Computed values

* BaHoCuTe3 in Cmcm: HSE06 enthalpy of formation -1.48 eV per atom
* Ba4Cu5Ag in Amm2: PBEsol enthalpy of formation 0.00 eV per atom
* trigonal Pt2B in P-3m1, no. 164: r2SCAN+rVV10 enthalpy of formation -0.17 eV per atom
* hexagonal Pb2Hf3C2 in P-6m2, no. 187: r2SCAN enthalpy of formation -0.73 eV per atom
* tetragonal AlBeZnCuTe4 in I-4, no. 82: r2SCAN+rVV10 enthalpy of formation -0.44 eV per atom
* rhombohedral InTa36Si17C18 in R3m, no. 160: r2SCAN enthalpy of formation -0.55 eV per atom
* triclinic Rb11HgC12O12SN11 in P1, no. 1: r2SCANh enthalpy of formation -0.99 eV per atom
* CaCdMn11Al7Si11O44(AsO4) in P1: r2SCAN+U enthalpy of formation -2.80 eV per atom